Ca3NiPd (P2_1/m, #11) by r2SCAN meta-GGA => atomic volume 24.9 Å^3/atom